Na$_2$In$_2$GeSe$_6$ (space group Cc), neutral vacancy on the selenium sublattice (site 5 of 6), 44-atom supercell by HSE -> calculated largest gap near E$_F$ 2.290 eV, calculated electronic gap between occupied and empty levels 2.290 eV [expt.: undoped Na2In2GeSe6 (monoclinic, Cc): band gap 2.47 eV]
SrPdIn(001) slab (space group Pnma), slab thickness = 8.5 Å by HSE -> DOS near E$_F$ (about ±0.2 eV) 0.557 states/eV per atom